| crystal | space group | system | functional | remark | surface energy [J/m²] |
|---|---|---|---|---|---|
| rhombohedral AgCrS2 | R3m, No. 160 | (11-20) surface, 5.2 Å thick layer | PET-OMat-S (machine-learned potential) | - | 0.57 |
| rhombohedral Sc3InN4 | R-3m, No. 166 | (11-20) surface, 6.4 Å thick layer | PBE | doubtful: it includes the strain energy of another functional's geometry | 2.13 |